W15Te6Se14S10 (space group P-6) | HSE06+D3 | formation energy: -0.6 eV/atom
ordered CsSn0.5Ge0.5 (space group P-42c) | DFT (r2SCAN) | formation energy: -0.4 eV/atom
Au2Pd3Ba (space group P6/mmm) | DFT (r2SCAN) | density: 11.47 g/cm³ | energy above competing phases: -10 meV/atom | cohesive energy: 4.04 eV/atom | states at Fermi level: 0.48 per eV per atom
B3 MgS | hybrid DFT (HSE06) | calculated band gap: 4.5 eV